Calculated properties

Task: estimate the r2SCAN result for antipolar o-ZrO2 (Pbca) with 3.12% of cation sites occupied by Sr and 6.25% by Nb (stress-free, one quasi-random Zr29Nb2SrO64 cell) (remark: not checked against measurements).
Answer: shortest cell edge in the pseudocubic setting 5.051 angstrom, intermediate edge length of the pseudocubic cell 5.108 angstrom and longest pseudocubic lattice constant 5.274 angstrom

Task: estimate the r2SCAN result for a free-standing 2.98 nm thick (001) film of TiSi2 (space group Fddd) (with a the shortest axis and c the longest, 14 atomic layers, with 5.1 N atoms/nm² adsorbed in an ordered layer on the top face) (remark: not checked against measurements; magnetic here, unlike the bulk, perhaps spuriously).
Answer: energy of adsorption per nitrogen atom from 1/2 N2, negative when bound, neglecting zero-point vibrations -1.56 eV

Task: estimate the r2SCAN+rVV10 result for the ligand transfer F* + SiCl4 → Cl* + SiFCl3, which hands Cl to a top Zr atom (originally bonded to 6 F; already with 2 Cl in place of as many F) on β-ZrF4(100) (1.54 nm² cell) (remark: not checked against measurements; includes a rearrangement after desorption; other bonds change too).
Answer: E_des of the gaseous product -0.46 eV

Task: estimate the r2SCAN+rVV10 result for an isolated slab with 4 metal-atom layers built from bulk P42/nmc Hf0.5Zr0.5O2 in the (001) orientation (indexed on a 3.6 × 3.6 × 5.2 Å cell, Hf and Zr in alternate planes, with 2 H2O taken up on each face per 26 Å² cell) (remark: not checked against measurements; the bare film is only metastable; it may have no barrier to the lower form; sensitive to the arrangement of H; only metastable).
Answer: ionisation potential shift relative to the clean slab (measured from the bulk valence band maximum, averaged over the two faces) -2.34 eV

Task: estimate the r2SCAN result for CuAl2 (space group I4/mcm) (C16 structure, in tension along [110], other stresses relaxed) (remark: the structure may change to another form before the highest stress; past the first instability in r2SCAN).
Answer: shortest interatomic distance d(Al–Al) at the highest stress for pairs that were neighbours before straining 2.65 angstrom, longest Al–Al bond length at peak stress (bonds as defined in the unstrained crystal) 3.36 angstrom, shortest interatomic distance d(Cu–Al) at the highest stress for pairs that were neighbours before straining 2.55 angstrom, d_max(Cu–Al) at peak stress over pairs that are neighbors at zero strain 2.96 angstrom, shortest interatomic distance d(Cu–Cu) at the highest stress for pairs that were neighbours before straining 2.38 angstrom and longest Cu–Cu bond length at peak stress (bonds as defined in the unstrained crystal) 2.38 angstrom

Task: estimate the rev-vdW-DF2 with HSE06 band edges result for a F-on-O substitution (FO) in α-NbO2 (space group I4_1/a) (on the 16f site with 3 Nb neighbours at a mean 2.08 Å, with the pure elements as reservoirs) (remark: a lower state may be missing; not checked against measurements).
Answer: formation energy with the Fermi level at midgap 0.08 eV and q minimizing the formation energy E_f(q) at EF = Eg/2 above the VBM 1 e

Q: What does transition-state theory on HSE06-D3(BJ)//r2SCAN+rVV10 give for the etch step *OH + *OH → *O + H2O(g) (H2O forming from OH and a neighbouring OH; once the site has reacted with 2 HCl) on clean m-ZrO2(-111) (1.33 nm² cell) (remark: not checked against measurements; the initial surface may have a lower form; the products lie above the transition state)?
A: The log10 of the rate constant for crossing the barrier (in s⁻¹) at 25 °C is -13.2, the log10 of the rate constant for crossing the barrier (in s⁻¹) at 250 °C is -1.8 and the log10 of the rate constant for crossing the barrier (in s⁻¹) at 600 °C is 4.2.

Q: What does optB88-vdW//rev-vdW-DF2 give for MoH2Cp2 adsorbed on Mo(321) precovered with 6.6 CO per nm² (1.67 nm² cell) (remark: the same calculation in rev-vdW-DF2 missed its lab check on clean surfaces; an adsorbate's ring lies on the surface, and has nearly left its metal; it may split as it lands)?
A: The E_ads − E_ads(clean surface), positive if weaker is 0.82 eV.

Q: What does rev-vdW-DF2 give for MoCl adsorbed on Si-terminated Mo3Si(110) precovered with 5.9 Si per nm² (1.35 nm² cell) (remark: this method missed its lab check on clean surfaces)?
A: The formation energy relative to Mo(s), HCl(g) and H2(g) is -0.48 eV and the E_ads − E_ads(clean surface), positive if weaker is 0.31 eV.

Q: What does G0W0@ωB97X-D3(BJ)//ωB97X-D3(BJ) give for gaseous SiMe3(NHSiMe3) (name: hexamethyldisilazane (HMDS))?
A: The binding energy of occupied level 7 counted down from the HOMO, degenerate levels counted once is 14.3 eV, the binding energy of occupied level 8 counted down from the HOMO, degenerate levels counted once is 14.5 eV, the binding energy of occupied level 9 counted down from the HOMO, degenerate levels counted once is 14.8 eV, the binding energy of occupied level 10 counted down from the HOMO, degenerate levels counted once is 16.4 eV and the binding energy of occupied level 11 counted down from the HOMO, degenerate levels counted once is 16.4 eV.

Task: estimate the r2SCAN result for Al on Ga's site next to Be on Ga's site in wurtzite GaN (space group P63mc) (charge 0, Cs symmetry, local vibrational mode: the 8th highest of 8, in a phonon gap) (remark: its lab check passed, but had no case like this).
Answer: harmonic wavenumber 369 cm⁻¹

Q: What does r2SCAN give for Re diffusion by exchange with a vacancy in NiAl (space group Pm-3m) (on Al's site, paired with a vacancy of Al) (remark: in the lowest pair an atom of Ni has filled the Al vacancy and left its own site empty)?
A: The QTAIM charge of Re in the ground-state configuration is -0.30 e, the magnetic moment of the rhenium atom in the minimum-energy configuration is 0 μ_B, the ΔV_rel (ground state) is -3.4 Å3, the nearest rhenium-nickel separation in the lowest-energy state is 2.46 angstrom and the nearest rhenium-aluminum separation in the lowest-energy state is 2.87 angstrom.

Q: What does RPBE//r2SCAN+rVV10 give for the reaction O(surface) + H2S(g) → S(surface) + H2O(g) on initially bare rutile TiO2(110), after replacing 7.8 O per nm² by S (1.15 nm² cell) (remark: not checked against measurements; sensitive to the slab's thickness)?
A: The mean reaction energy between zero coverage and this coverage is 0.83 eV and the mean ΔE_rxn from 5.2 nm⁻² up to this coverage is 0.78 eV.

Q: What does r2SCAN+rVV10 give for a surface Hf atom (bonded to 7 O and H; 2.0 Å below the adsorbate-free surface's top heavy atom) beside intact adsorbed SiH3(NMe2) on monoclinic HfO2(-111) hydroxylated to 2.3 bridged and 2.3 terminal OH groups/nm² (coverage 0.76 per nm²)?
A: The shortest Hf-O bond distance is 2.04 angstrom, the longest Hf–O bond is 2.26 angstrom and the r(Hf-H) is 2.15 angstrom.

Q: What does r2SCAN give for a Si dangling bond (backed by three O) near the interface of SiO2 on Si(001) (3.1 Å into the amorphous SiO2 from interface 1, total charge 0, reaction: Si• + HCl → Si-Cl + H) (remark: one path at one site in one model; only H's modes are counted, with one too many at the saddle; not checked against measurements)?
A: The ZPE correction to the forward barrier (H) is -0.101 eV, the zero-point vibrational energy (ZPVE) correction to the forward barrier height, deuterium case is -0.072 eV, the ZPE(transition state) − ZPE(final state) for hydrogen is 0.074 eV, the ΔZPE of the reverse barrier with deuterium is 0.053 eV, the reaction ZPE change, products minus reactants, with ¹H is -0.176 eV and the ZPE correction to the reaction energy (D) is -0.124 eV.

Task: estimate the r2SCAN result for a Ca-on-Ga substitution paired with a native Ga interstitial (Ca_Ga–Ga_i) in beta-Ga2O3 (charge 0, on the Ga site with 6 O at 1.94 to 2.07 Å, atom: Ga with 4 O at 1.94 to 2.04 Å and 1 Ga at 2.25 Å, part of the defect).
Answer: ground-state partial charge on gallium from Bader analysis 1.40 e

Task: estimate the r2SCAN result for a Zn atom (bonded to 4 O; 3.20 Å from the defect) at an O vacancy (charge 0; the missing O was bonded to 3 In; nearest metals In at 2.0 Å, In at 2.3 Å, In at 2.6 Å, Zn at 3.2 Å and Zn at 3.3 Å) in a-In-Zn-O (cation ratio In:Zn = 1:1) (remark: not checked against measurements; a learned potential made the glass; it may ionize in a larger cell; with the core hole its sign may differ).
Answer: initial-state chemical shift of the Zn 1s binding energy from its mean in the defect-free film 0.27 eV and initial-state Zn 1s core-level shift (CLS) from the same atom's binding energy in the pristine structure 0.05 eV

Task: estimate the PBEsol at r2SCAN's lattice result for a Ga-on-Al substitution paired with a native N interstitial (Ga_Al–N_i) in wurtzite AlN (charge -3, C1 but nearly Cs symmetry, local vibrational mode: the only one found about its light atoms, mainly a stretch of Al-N).
Answer: harmonic wavenumber 936 cm⁻¹

Q: What does rev-vdW-DF2 give for NO adsorbed on Rh(111) precovered with 9.9 O per nm² (1.01 nm² cell) (remark: the layer rearranges into a higher form than its reference, and a lower one may exist; the search may have missed a lower arrangement of the layer)?
A: The net atoms-in-molecules (AIM) charge of the adsorbate is -0.33 e, the adsorption-induced work function shift Δφ is -0.02 eV and the highest harmonic wavenumber of the adsorbate is 1594 cm⁻¹.

Q: What does harmonic transition-state theory on rev-vdW-DF2 give for the reaction Al(CH3CH(CH2)CH3)* + H* → Al* + CH3CH(CH3)CH3* on Al-terminated D023-ZrAl3(110) (remark: this method missed its lab check on barriers)?
A: The log10 of the site-normalized forward rate constant in s⁻¹ at unit coverages, 200 °C is -6.1, the log10 of the site-normalized forward rate constant in s⁻¹ at unit coverages, 300 °C is -2.7, the log10 of the site-normalized forward rate constant in s⁻¹ at unit coverages, 400 °C is -0.4 and the log10 of the reverse reaction rate per site in s⁻¹ at unit coverages and 300 °C is -3.9.

Q: What does rev-vdW-DF2 give for the band of the Si-N stretch of NH2 bonded to Si (mixed with the motion of the slab's own bonds; 4 modes per cell) at the reacting site before the step N-H* + SiMe3(NMe2) → N-SiMe2(NMe2)* + CH4 on β-Si3N4(0001) surface terminated with 6.0 NH2 and 6.0 NH per nm² (1.5 nm² cell)?
A: The average length of the bonds undergoing the stretching vibration is 1.741 angstrom.

Q: What does a mean-field microkinetic model on r2SCAN+rVV10//rev-vdW-DF2 (worse than guessing on published processes) give for thermal ALD of RuAl on Al-terminated RuAl(100) from Ru(chd)(CO)3, then Al(CH3CH(CH2)CH3)3 (doses: 10 Pa for 2 s then 100 Pa for 10 s, with 5 s purges, chd: 1,3-cyclohexadiene) (remark: this model missed its lab check; growth from the precursor alone may be false; the model has no sink for the precursor's carbon, so any that stays limits growth; the cycles deposit an excess of the co-reactant's metal, with solid Al2O3 favoured; the co-reactant alone keeps depositing its own metal; not yet steady)?
A: The net Al deposition per ALD cycle at 300 °C is 330 atoms/nm².

Task: estimate the rev-vdW-DF2//r2SCAN+rVV10 result for the etch step *TiCl2 + *Cl → TiCl3(g) (the Ti is an adatom, and takes Cl from the terrace) on Ti(0001) with 3.4 Cl/nm² on the terrace (1.19 nm² cell) (remark: not checked against measurements; its electronic state is in doubt; r2SCAN+rVV10's magnetism here may be an artefact; the open-shell product is less sure).
Answer: reaction energy with the separated products as the final state 5.30 eV, E_des of the gaseous product 4.80 eV and E_des of the product from its lowest-energy adsorbed state found 4.95 eV

Q: What does HSE06 give for Hg on Ge's site in rutile GeO2 (space group P42/mnm) (charge 0, spin 1, about D2h symmetry, nucleus: O with 2 Ge at 1.84 to 1.87 Å and 1 Hg at 2.08 Å, 2.08 Å from the atom with the most spin, mean of 4 alike)?
A: The oxygen-17 hyperfine interaction tensor eigenvalue closest to zero is -11.4 MHz, the ¹⁷O A-tensor eigenvalue of intermediate magnitude is -11.8 MHz, the ¹⁷O A-tensor eigenvalue of largest magnitude is -72.6 MHz and the core spin-polarisation contribution to A_iso(¹⁷O) is 16.8 MHz.

Task: estimate the rev-vdW-DF2 result for the band of the bend of SiH bonded to three Ir (the higher in wavenumber of 2 such; one mode per cell) at the reacting site after the step SiH2Cl* → SiH2* + Cl* (earlier: SiH2Cl2 dissociates at its bond to Cl) on clean Ir(111) (1.0 nm² cell) (remark: such values missed their lab check in r2SCAN+rVV10; one H had left the Si atom beforehand, which the equation doesn't show; the product may have lower forms).
Answer: harmonic wavenumber 564 cm⁻¹

Task: estimate the HSE06 on r2SCAN geometries result for an O atom (bonded to 1 In and 3 Zn; 3.63 Å from the defect) at interstitial H (charge +1; as a hydroxyl; nearest metals Zn at 2.2 Å, Zn at 2.5 Å, In at 2.7 Å, In at 2.8 Å and Zn at 2.8 Å) in a-In-Zn-O (cation ratio In:Zn = 1:3) (remark: such values missed their lab check; a learned potential made the glass).
Answer: ¹⁷O quadrupole coupling constant (C_Q) 3.75 MHz

Task: estimate the DD-r2SCAN result for a Fe-on-Si substitution (FeSi) in 3C-SiC (space group F-43m) (net spin 3 μB at charge +1 and 4 μB at charge 0) (remark: such values missed their lab check).
Answer: FWHM at 0 K of the luminescence from electron capture by a centre of charge +1 0.36 eV and emission FWHM at 0 K for hole capture in charge state 0 0.32 eV

Q: What does rev-vdW-DF2 give for iPrOH adsorbed on bare Ni(111) (coverage 1.20 per nm², intact) (remark: the same calculation in r2SCAN+rVV10 missed its lab check)?
A: The adsorption energy (negative if bound) is -0.72 eV.

Task: estimate the PBEsol result for the isolated Nb adatom on Cu(111) at an A step (square microfacet) (remark: the adatom is metastable, as it's lower once it enters or rearranges the surface).
Answer: adsorption energy difference between the foot of the step and the terrace (step minus terrace, negative if the step is favored) -1.167 eV

Q: What does RPBE on r2SCAN geometries give for K diffusion by exchange with a vacancy in Au (space group Fm-3m) (on Au's site, paired with a vacancy of Au) (remark: not checked against measurements)?
A: The 3D migration barrier is 0.49 eV, the energy of the highest solute–vacancy exchange transition state above the lowest-energy solute–vacancy pair is 0.49 eV and the Eb(solute–vacancy), with Eb > 0 for attraction is 0.44 eV.

Task: estimate the LC-ωPBE-D3(BJ)/SMD//B3LYP-D4 with no outer waters and a literature proton hydration energy result for the aqueous deprotonation reaction [LaCl2(H2O)7]⁺ → [LaCl2(OH)(H2O)4] + H⁺ + 2 H2O (remark: the same calculation in ωB97M-V/SMD missed its lab check; the method's mean absolute error on like measurements is 4.1 log units).
Answer: pK_a at 25 °C 12.8

Q: What does LC-ωPBE-D3(BJ)/SMD//B3LYP-D4 give for the wet-etch reaction in which aqueous OH⁻ breaks the Si-Si bond of silicon modeled as a Si(OH)3-Si(SiH3)3 cluster (3 further explicit waters, etchant at 1 mol/L, associative path) (remark: this method missed its lab check)?
A: The ΔG(separated reactants → reactant complex) at 25 °C is -12.2 kJ/mol, the relative Gibbs energy of TS1 (Si-O bond forming and H transfer, 25 °C, separated reactants taken as zero) is 44.2 kJ/mol, the relative free energy ΔG of the adduct IM1 at 25 °C (separated reactants taken as zero) is 10.4 kJ/mol, the G(INT2) − G(separated reactants) at 25 °C (bond broken, new group on the center) is -28.7 kJ/mol, the TS3 free energy referenced to the free reactants (H transfer, 25 °C) is -14.0 kJ/mol and the Gibbs free energy of the product complex relative to the separated reactants at 25 °C is -88.3 kJ/mol.